According to PBEsol on HSE06 geometries, a Li-on-Ga substitution paired with an As-on-N substitution in alpha-GaN (charge +1, spin 1/2, about C1 symmetry, nucleus: Ga with 4 N at 1.93 to 1.97 Å and 1 Li at 2.58 Å, 4.12 Å from the atom with the most spin) (remark: a lower, rearranged state exists; the isotropic part lacks core polarization) has an isotropic ⁶⁹Ga hyperfine coupling a of -15.1 MHz and an axial ⁶⁹Ga hyperfine coupling b (A∥ = a + 2b) of 2.00 MHz.